## Y6Ge3S14 (space group #143)
r2SCAN shifted to the HSE06 gap results
refractive index at long wavelengths: 2.70
electronic permittivity: 7.30
refractive index at 589 nm: 3.01
birefringence at long wavelengths: 0.042
birefringence at 589 nm: 0.055
onset of direct absorption at 1 per μm: 2.13 eV